Computed values

Calculations on a neutral Pt-on-Ag antisite defect (Pt_Ag) (site 2 of 2) in PtPd5Ag4 in #123 (cell size N_atoms = 40) with r2SCAN yield a mean outward displacement of first-shell atoms from the defect site of -0.021 Å and a largest atomic shift in the host crystal of 0.053 Å. Calculations on a neutral Hf-on-Pd antisite defect (Hf_Pd) (site 2 of 5) in HfMnPd14 in #123 (cell size N_atoms = 32) with PBEsol yield a mean outward displacement of first-shell atoms from the defect site of -0.003 Å and a largest atomic shift in the host crystal of 0.008 Å. Calculations on a neutral In-on-P antisite defect (In_P) (site 5 of 6) in InGaAl4P6 in #156 (cell size N_atoms = 36) with r2SCAN yield a mean outward displacement of first-shell atoms from the defect site of 0.222 Å and a largest atomic shift in the host crystal of 0.236 Å. Calculations on a neutral vacancy on the Si sublattice (V_Si) (4-fold site) in YPtSi2 in #11 (cell size N_atoms = 32) with r2SCAN yield a mean outward displacement of first-shell atoms from the defect site of 0.023 Å and a largest atomic shift in the host crystal of 0.061 Å. Calculations on a neutral Ga-on-P antisite defect (Ga_P) in Ga4Al2PAs5 in #146 (cell size N_atoms = 48) with r2SCAN yield a mean outward displacement of first-shell atoms from the defect site of 0.070 Å and a largest atomic shift in the host crystal of 0.099 Å. With r2SCAN, we obtain for a neutral Hg-on-As antisite defect (Hg_As) in HgSnAs2 in #122 (cell size N_atoms = 32) a mean outward displacement of first-shell atoms from the defect site of 0.184 Å and a largest atomic shift in the host crystal of 0.441 Å. With PBEsol, we obtain for a neutral vacancy on the Mn sublattice (V_Mn) (next to 8 Al and 6 Mn) in Mn3FeAl4 in #123 (cell size N_atoms = 32) a mean outward displacement of first-shell atoms from the defect site of -0.032 Å and a largest atomic shift in the host crystal of 0.067 Å. Calculations on a neutral vacancy on the Cl sublattice (V_Cl) in B3 lithium chloride (cell size N_atoms = 54) with r2SCAN yield a mean outward displacement of first-shell atoms from the defect site of -0.092 Å and a largest atomic shift in the host crystal of 0.092 Å. With r2SCAN, we obtain for a neutral vacancy on the Mn sublattice (V_Mn) (site 1 of 2) in ZnMn2SnO6 in #146 (cell size N_atoms = 40) a mean outward displacement of first-shell atoms from the defect site of 0.236 Å and a largest atomic shift in the host crystal of 0.273 Å. Calculations on a neutral vacancy on the Se sublattice (V_Se) (site 1 of 5) in Zr2Sn3S5Se5 in #156 (cell size N_atoms = 45) with r²SCAN+D3(BJ) yield a mean outward displacement of first-shell atoms from the defect site of 0.056 Å and a largest atomic shift in the host crystal of 0.561 Å. With r2SCAN, we obtain for a neutral vacancy on the Zn sublattice (V_Zn) (site 2 of 4) in Ta3MoZn8 in #156 (cell size N_atoms = 36) a mean outward displacement of first-shell atoms from the defect site of -0.148 Å and a largest atomic shift in the host crystal of 0.158 Å. With r2SCAN, we obtain for a neutral vacancy on the As sublattice (V_As) (next to 2 B and 2 Ga) in Ga3BN2As2 in #8 (cell size N_atoms = 32) a mean outward displacement of first-shell atoms from the defect site of -0.486 Å and a largest atomic shift in the host crystal of 1.777 Å. With r2SCAN, we obtain for a neutral vacancy on the Cd sublattice (V_Cd) (site 2 of 2) in Cd2HgS3 in #186 (cell size N_atoms = 36) a mean outward displacement of first-shell atoms from the defect site of -0.082 Å and a largest atomic shift in the host crystal of 0.159 Å. Calculations on a neutral vacancy on the F sublattice (V_F) (site 1 of 3) in MgSnFeF6 in #5 (cell size N_atoms = 27) with r2SCAN yield a mean outward displacement of first-shell atoms from the defect site of -0.014 Å and a largest atomic shift in the host crystal of 0.617 Å. With r2SCAN, we obtain for a neutral vacancy on the Ag sublattice (V_Ag) in AgCuPS4 in #82 (cell size N_atoms = 35) a mean outward displacement of first-shell atoms from the defect site of -0.173 Å and a largest atomic shift in the host crystal of 0.204 Å. With r2SCAN, we obtain for a neutral Ge-on-Si antisite defect (Ge_Si) (site 3 of 5) in Sn3Ge4Si5 in #6 (cell size N_atoms = 24) a mean outward displacement of first-shell atoms from the defect site of 0.034 Å and a largest atomic shift in the host crystal of 0.037 Å. Calculations on a neutral vacancy on the Sn sublattice (V_Sn) (4-fold site) in Ca2Pt4ZnSn3 in #115 (cell size N_atoms = 30) with r2SCAN yield a mean outward displacement of first-shell atoms from the defect site of -0.808 Å and a largest atomic shift in the host crystal of 0.815 Å. With r2SCAN, we obtain for a neutral vacancy on the Au sublattice (V_Au) (next to 3 P) in ordered SrAuP0.5As0.5 in #187 (cell size N_atoms = 24) a mean outward displacement of first-shell atoms from the defect site of 0.019 Å and a largest atomic shift in the host crystal of 0.091 Å. Calculations on a neutral Br vacancy (next to 2 Ca and 1 Hg) in Ca2HgBr6 in C2/m (27-atom cell) with r²SCAN+D3(BJ) yield a mean outward displacement of first-shell atoms from the defect site of 0.036 Å and a largest atomic shift in the host crystal of 0.390 Å. With r2SCAN, we obtain for a neutral vacancy on the Al sublattice (V_Al) (site 2 of 3) in La2Au3Al4Ge in #115 (cell size N_atoms = 30) a mean outward displacement of first-shell atoms from the defect site of -0.027 Å and a largest atomic shift in the host crystal of 0.107 Å. With r2SCAN, we obtain for a neutral vacancy on the Pb sublattice (V_Pb) (site 2 of 5) in Pb5Sn3SeTe7 in #8 (cell size N_atoms = 48) a mean outward displacement of first-shell atoms from the defect site of 0.003 Å and a largest atomic shift in the host crystal of 0.258 Å. Calculations on a neutral Ca vacancy in CaMg4Ag2 in P42/mnm (28-atom cell) with r2SCAN yield a mean outward displacement of first-shell atoms from the defect site of 0.027 Å and a largest atomic shift in the host crystal of 0.117 Å. With r2SCAN, we obtain for a neutral Al-on-P antisite defect (Al_P) (next to 2 Al and 2 Ga) in ordered Ga0.8Al0.2P0.8As0.2 in #119 (cell size N_atoms = 50) a mean outward displacement of first-shell atoms from the defect site of 0.144 Å and a largest atomic shift in the host crystal of 0.191 Å. With r2SCAN, we obtain for a neutral vacancy on the Ti sublattice (V_Ti) (site 1 of 2) in Zr2Ti2CrN5 in #107 (cell size N_atoms = 50) (remark: not the ground state) a mean outward displacement of first-shell atoms from the defect site of 0.108 Å and a largest atomic shift in the host crystal of 0.141 Å.